Crystal & System & Method & Remark & Ir 4f7/2 binding energy shift relative to the substrate peak [eV] \\
\hline
clean IrO₂(110) & surface Ir atom (bonded to 5 O; 1.3 Å below the surface's top heavy atom; one of 6 alike) & PBEsol ΔSCF on r2SCAN+rVV10 geometries & its lab check passed, but had no case like this; the thin slab distorts & -0.63 \\